Computed values

Within DFT-r2SCAN, Ca5Ag2Ge in I4/mcm is found to have an occupation n_4d per Ag atom of 9.9, an occupied Ag 4d band centre relative to E_F of -5.15 eV, an occupation n_4s per Ge atom of 1.8, an occupied Ge 4s band centre relative to E_F of -7.90 eV, an occupation n_4p per Ge atom of 4.3 and an occupied Ge 4p band centre relative to E_F of -1.61 eV.